Calculated properties

a-InGaZnO4 at a low density of 5.53 g/cm³, In atom (bonded to 5 O; 3.90 Å from the defect) at interstitial H (charge -1; as H on metal; nearest metals In at 1.9 Å, In at 2.0 Å, Zn at 2.2 Å, Ga at 3.2 Å and Zn at 3.3 Å) by DFT (r2SCAN) (remark: not checked against measurements; a learned potential made the glass; usually not the lowest form at this charge; without the cell's charged background, about 0.2 eV higher per unit of positive charge; with the core hole its sign may differ) → initial-state In 1s binding-energy shift (relative to its element's mean in the defect-free film) 0.09 eV, initial-state In 1s binding-energy shift (relative to the same atom without the defect) -0.10 eV
non-crystalline In-Ga oxide of metal composition In:Ga = 1:2, In atom (neighbours O at 2.01, 2.09, 2.20, 2.23 and 2.26 Å; nearest metal Ga at 3.04 Å), melt-quench model no. 2, without defects by DFT (r2SCAN) (remark: not checked against measurements; a learned potential made the glass) → initial-state In 1s binding-energy shift (relative to its element's mean in the defect-free film) 0.37 eV